First-principles data

Crystal; Symmetry; Case; Functional; Result
Ti3Nb2N5; No. 166; under an applied pressure of 12 GPa; DFT (LDA); DOS near EF (about ±0.2 eV) 0.391 states/eV per atom
Ti3AuC; No. 221; -; optB88-vdW; cell volume per atom 15 Å3/atom